With r²SCAN, we obtain for an In atom (with a share of the trapped electrons; neighbours O at 2.21, 2.29, 2.35, 2.39 and 2.44 Å; nearest metal In at 3.02 Å; 3.25 Å from the defect) at an O vacancy holding one H (charge -1; as H on metal; the missing O was bonded to 2 In, 1 Ga and 1 Zn; nearest metals Zn at 1.8 Å, Ga at 2.0 Å, In at 2.2 Å, In at 2.6 Å and In at 3.3 Å) in amorphous In-Ga-Zn oxide (In:Ga:Zn = 3:2:1) (remark: a learned potential made the glass; it may ionize in a larger cell; metals trap two of the electrons, and in HSE06 such forms are almost never as stable as charge +1; includes a lasting rearrangement of the glass) a change in atomic-sphere s occupancy Δns (same atom, with the defect minus without) of 0.15.
With r²SCAN, we obtain for an In atom (with a share of the trapped electrons; neighbours O at 2.14, 2.20, 2.24 and 2.36 Å; H at 2.03 Å; nearest metal In at 2.89 Å; 1.85 Å from the defect) at an O vacancy with one H 2.6 Å away (charge -1; as H on metal; the missing O was bonded to 2 In and 2 Zn; the metals nearest to the vacant site are In at 1.6 Å, In at 1.9 Å, Zn at 2.6 Å, Zn at 2.7 Å and Zn at 2.9 Å) in amorphous indium gallium zinc oxide with an atomic ratio of In:Ga:Zn = 5:1:6 (remark: a learned potential made the glass; it may ionize in a larger cell; metals trap two of the electrons, and in HSE06 such forms are almost never as stable as charge +1) a change in atomic-sphere s occupancy Δns (same atom, with the defect minus without) of 0.06.
With r²SCAN, we obtain for an In atom (with a share of the trapped electrons; neighbours O at 2.12, 2.14, 2.16, 2.18 and 2.20 Å; nearest metal Ga at 3.04 Å; 2.37 Å from the defect) at an O vacancy (charge 0; the missing O was bonded to 3 In and 1 Ga; nearest metals In at 1.7 Å, In at 2.0 Å, In at 2.4 Å, Ga at 2.4 Å and Ga at 3.4 Å) in amorphous In-Ga mixed oxide with a molar In-to-Ga ratio of 1:1 (remark: a learned potential made the glass) a change in atomic-sphere s occupancy Δns (same atom, with the defect minus without) of 0.04.